First-principles data

formula, case, functional, remark, result
InGaZnO4 in the amorphous state, "O atom (bonded to 1 In, 1 Ga and 1 Zn; 3.72 Å from the defect) at an O vacancy holding two H (charge +2; as one H on metal and a hydroxyl; the missing O was bonded to 1 In, 1 Ga and 1 Zn; nearest metals Ga at 1.8 Å, In at 2.4 Å, Zn at 2.5 Å, Zn at 3.0 Å and Ga at 3.6 Å)", HSE06 on r2SCAN geometries, such values missed their lab check; a learned potential made the glass, ¹⁷O QCC (C_Q) 4.53 MHz
reaction [Ti(OH)4(H2O)2] + C8H6O4 ⇌ [Ti(C8H5O4)(OH)3(H2O)2] + H2O in aqueous solution, "ligand, in any protonation state: phthalate", ωB97M-V/SMD//B3LYP-D4 with no outer waters, "not checked against measurements, and ωB97M-V/SMD's mean absolute error on binding constants is 8.1 log units", log10 equilibrium constant (25 °C) 5.8; ΔG° of reaction at 25 °C -32.9 kJ mol⁻¹